Calculated properties

[LDA] ordered PtS₀.₅Se₁.₅ in P2₁/m, monoclinic: density of states within about 0.4 eV of the Fermi energy = 0.219 states/eV per atom
[BEEF-vdW] tungsten (W), substitutional cerium atom, sublattice concentration 1/32: density of states within about 0.4 eV of the Fermi energy = 0.530 states/eV per atom
[r²SCAN+SOC] lead dioxide (PbO₂) in Pnma, orthorhombic, yttrium replacing lead, sublattice concentration 1/8: density of states within about 0.4 eV of the Fermi energy = 0.809 states/eV per atom
[r²SCAN] Ti4Nb3N7 in C2/m, neutral N vacancy (site 1 of 4), 42-atom cell: density of states within about 0.4 eV of the Fermi energy = 0.407 states/eV per atom
[r²SCAN+D3(BJ)-ATM] La2Rh4Ga3Al in P-4m2, neutral Rh-on-Ga antisite (5-fold site), 30-atom cell: density of states within about 0.4 eV of the Fermi energy = 0.520 states/eV per atom
[rMS-RPBEl] Ca₄MgAg in P4/mmm, tetragonal, neutral silver self-interstitial, 24-atom simulation cell: density of states within about 0.4 eV of the Fermi energy = 0.807 states/eV per atom
[r²SCAN+SOC] Ge₆Si₅C in Pm, monoclinic, arsenic replacing germanium (site 2 of 6), sublattice concentration 1/12: density of states within about 0.4 eV of the Fermi energy = 0.124 states/eV per atom
[HSE] Sr₄Mg₃Al in P4/mmm, tetragonal: density of states within about 0.4 eV of the Fermi energy = 0.653 states/eV per atom
[rVV10] hexagonal GaTe in P63/mmc, Cu substituting for Te, 1 in 16: density of states within about 0.4 eV of the Fermi energy = 0.129 states/eV per atom
[r²SCAN] BaCaCuO₃ in P-1, triclinic, lead replacing barium, sublattice concentration 1/6: density of states within about 0.4 eV of the Fermi energy = 0.127 states/eV per atom
[revTPSS] ordered Hf₀.₂Zr₀.₈N in I4/mmm, tetragonal, titanium replacing zirconium (site 1 of 2), 25% Ti-doped: density of states within about 0.4 eV of the Fermi energy = 0.362 states/eV per atom
[r²SCAN+SOC] Y₂CdGe₂ in P4/mbm, tetragonal, tin replacing germanium, sublattice concentration 1/12: density of states within about 0.4 eV of the Fermi energy = 0.278 states/eV per atom
[r²SCAN] IrRh₂NiAl₄ in R-3m, rhombohedral: density of states within about 0.4 eV of the Fermi energy = 0.463 states/eV per atom
[r²SCAN+rVV10] Ta₂Pt₉Ni in P4/mmm, tetragonal, neutral vacancy on the platinum sublattice (site 3 of 4), 24-atom simulation cell: density of states within about 0.4 eV of the Fermi energy = 0.492 states/eV per atom, spin polarization near the Fermi level = -27.79 %, total spin moment ms of the cell = 2.977 μ_B, maximum local spin moment = 1.146 μ_B
[HSE] manganese aluminum (MnAl) in Pm-3m, cubic: density of states within about 0.4 eV of the Fermi energy = 0.331 states/eV per atom, spin polarization near the Fermi level = -55.68 %, maximum local spin moment = 3.915 μ_B; vs observed: MnAl (τ, P4/mmm): ordered moment 1.94 μB (for Mn)
[BEEF-vdW] U₃Ga₅ in Cmmm, orthorhombic, germanium replacing gallium (site 2 of 3), 5% Ge-doped: density of states within about 0.4 eV of the Fermi energy = 1.732 states/eV per atom
[r²SCAN] Ti2WNb2C5 in R3m: density of states within about 0.4 eV of the Fermi energy = 0.310 states/eV per atom
[HISS] SrCa₂In₂Ge in Cmcm, orthorhombic, neutral vacancy on the indium sublattice, 36-atom simulation cell: density of states within about 0.4 eV of the Fermi energy = 0.343 states/eV per atom
[GGA-PBEsol] WMoSiGe₃ in Cm, monoclinic: density of states within about 0.4 eV of the Fermi energy = 0.222 states/eV per atom
[AM05] Pt₂CuAl₂ in P4/mbm, tetragonal, neutral vacancy on the copper sublattice, 30-atom simulation cell: density of states within about 0.4 eV of the Fermi energy = 0.246 states/eV per atom
[r²SCAN] Ge₅Si₂C₉ in Pm, monoclinic, neutral vacancy on the carbon sublattice (site 1 of 9), 32-atom simulation cell: density of states within about 0.4 eV of the Fermi energy = 0.156 states/eV per atom
[HSE] V5RuSi2 in P-4m2, neutral V vacancy (site 2 of 2), 32-atom cell: density of states within about 0.4 eV of the Fermi energy = 0.436 states/eV per atom
[r²SCAN+D3(BJ)] Ta₃WRu₂ in P4/mmm, tetragonal, neutral ruthenium on the tantalum site (14-fold site), 24-atom simulation cell: density of states within about 0.4 eV of the Fermi energy = 0.696 states/eV per atom
[vdW-DF3-opt1] CuMo7N8 in P3m1, far pair: density of states within about 0.4 eV of the Fermi energy = 0.449 states/eV per atom
[GGA-PBEsol] Al₂₇Cu₂Ni₁₆ in C2/m, monoclinic, near configuration: density of states within about 0.4 eV of the Fermi energy = 0.256 states/eV per atom, E(pair) − E(isolated defects) = 0.017 eV
[r²SCAN] Nb₂Mn₃Ge in R-3m, rhombohedral, neutral vacancy on the germanium sublattice, 24-atom simulation cell: density of states within about 0.4 eV of the Fermi energy = 0.920 states/eV per atom, spin polarization near the Fermi level = -5.74 %, maximum local spin moment = 2.741 μ_B
[vdW-DF2] Y₆RuO₁₂ in R-3, rhombohedral, neutral hydrogen interstitial, 38-atom simulation cell (remark: doubtful: the run may have ended in a false, metastable or unconverged electronic or spin state): density of states within about 0.4 eV of the Fermi energy = 0.278 states/eV per atom, spin polarization near the Fermi level = 41.94 %, total spin moment ms of the cell = 3.095 μ_B, maximum local spin moment = 1.792 μ_B
[r²SCAN+D3(BJ)] Hf3PtCu2Zn3 in P31m, neutral Pt-on-Zn antisite, 27-atom cell: density of states within about 0.4 eV of the Fermi energy = 0.639 states/eV per atom
[r²SCAN+SOC] NbNi₂Al in P4/mmm, tetragonal: density of states within about 0.4 eV of the Fermi energy = 0.658 states/eV per atom
[GGA-PBEsol] ZrNbSn in I4/mmm, Sb substituting for Sn, 1 in 10: density of states within about 0.4 eV of the Fermi energy = 0.544 states/eV per atom
[WC] Nb2VGe6 in C222: density of states within about 0.4 eV of the Fermi energy = 0.418 states/eV per atom
[r²SCAN] Hf₂Zr₂Zn₂In₅ in Pm, monoclinic: density of states within about 0.4 eV of the Fermi energy = 0.378 states/eV per atom, polycrystalline shear modulus in the Voigt-Reuss-Hill approximation = 58.81 GPa, Young's modulus (Voigt–Reuss–Hill average) = 147.5 GPa, alloy formation enthalpy from the P2/m parent compounds Zr₄Zn₂In₅ and Hf₄Zn₂In₅ = 0.200 meV atom⁻¹, Poisson's ratio νH in the Hill approximation = 0.254, aggregate compressional wave velocity VP = 4.423 km/s